Calculated properties

NbTaCr2O8 in Imm2
functional: HSE03
remark: doubtful: it includes the strain energy of another functional's geometry
mixing enthalpy with respect to I41md CrTaO4 and I41md CrNbO4: 0.213 meV atom⁻¹